Computed values

Formula	Symmetry	Case	Theory	Remark	Magnetization M [Bohr magnetons per atom]
NaCuF3(001) surface	Pnma, #62	film 5.4 angstroms in thickness	r²SCAN	doubtful: two programs disagree under PBEsol	0.2
Co2Pt	-	slab model of the (110) surface, film thickness ~7 Å, {100}-oriented with respect to the parent cubic axes	GGA-PBEsol	-	1.3
ScFe5	P6/mmm	-	GGA-PBEsol	-	1.4
ScFeO3	Pnma, #62	-	HSE06	-	1.0
MnAuAg	I4mm	(110) surface, 7.1 Å film	LDA	-	1.4
NaBa2RuO6	Fm-3m	(110) surface, 5.8 Å film	r²SCAN	-	0.1
CoPd	-	(0001) film, about 8 Å thick ({111} on the underlying cubic axes), with Pt for the outermost Pd	GGA-PBEsol	-	1.0
Co2Rh4Ni5	P-1, #2	-	r²SCAN	doubtful	1.1
B27 FeB(001) surface	-	film 7.9 angstroms in thickness	GGA-PBEsol	-	0.8
Zr5Fe4Co(110) surface	P4/mmm, #123	film 8.9 angstroms in thickness	GGA-PBEsol	-	0.1
Ti2Co3Al	Cmmm	(100) surface, 6.2 Å film	r²SCAN	doubtful	0.2
Sc2Co3Si(10-10) surface	P63/mmc, #194	film 4.3 angstroms in thickness	GGA-PBEsol	-	0.3
VSi2O6	C2/c	(001) surface, 7.5 Å film	r²SCAN+rVV10	-	0.1
TiMnIrSn(110) surface	F-43m, #216	film 6.5 angstroms in thickness	GGA-PBEsol	-	0.6
ScZrRuCo(110) surface	P4mm, #99	film 4.5 angstroms in thickness	r²SCAN	-	0.1
NaLiTiCrSe4	P2/m, #10	-	MS0	-	0.5
Na2UI6	R-3	sheet, 2 layers	r²SCAN+SOC	-	0.2
Zn3CoF8	C2/m, #12	-	LDA+U	-	0.2
MgNbCo2	-	slab model of the (110) surface, ~11 Å thick, outermost Mg replaced by In	HSEsol	-	0.5
Ti2TaVO8	Imm2	-	LDA	-	0.2
WCoNi2(100) surface	I4/mmm, #139	film 5.2 angstroms in thickness	GGA-PBEsol	-	0.2
K2IrCl2Br4(001) surface	C2/m, #12	film 17.5 angstroms in thickness	TASK	-	0.1
Co2PtNi3Al6(100) surface	P2/m, #10	film 12.2 angstroms in thickness	AM05	-	0.0
MnAlSi	P4/nmm, #129	-	r²SCAN	-	0.7